Computed values

Q: What does DFT-PBE give for a substitutional zinc impurity at the platinum site (ZnPt) in insizwaite (platinum dibismuthide) (12.5% Zn)?
A: The unit-cell parameter a is 6.860 Å, the ⟨d⟩ from the doped site to its 6 NNs is 2.889 Å and the change in cell volume per atom is 0.899 %.

Task: estimate the DFT-PBEsol result for a neutral tellurium-site vacancy (VTe) (6-fold site) in ordered Sb2Se1.5Te1.5 (P-1, No. 2) (30-atom cell).
Answer: mean outward displacement of first-shell atoms from the defect site -0.167 Å and largest displacement magnitude among host-lattice atoms 0.303 Å

Q: What does DFT-HSE06 give for TiSnSe4 (P3m1, No. 156)?
A: The calculated largest energy gap near the Fermi level is 0.451 eV and the calculated energy gap between occupied and unoccupied states is 0.451 eV.

Task: estimate the DFT-PBE result for a neutral arsenic-site vacancy (VAs) (site 2 of 3) in ordered AlP0.2As0.6Sb0.2 (Imm2, No. 44) (30-atom cell) (remark: doubtful: the moment doesn't fit the electron count, so bands are partly filled on this k-mesh).
Answer: total magnetic moment per cell 0.500 Bohr magnetons and largest single-site spin moment (m_max) 0.019 Bohr magnetons